First-principles data

* Lu3ScCr6O24 [C2]: r²SCAN ΔHf -2.4 eV atom⁻¹
* GeSi3C4 [I-42m, no. 121]: r²SCAN ΔHf -0.1 eV atom⁻¹
* Sc3Zr3Ni2 [Amm2, no. 38]: BEEF-vdW ΔHf -0.2 eV atom⁻¹
* Ba2TaNbO5N [P4/nmm]: r²SCAN ΔHf -2.9 eV atom⁻¹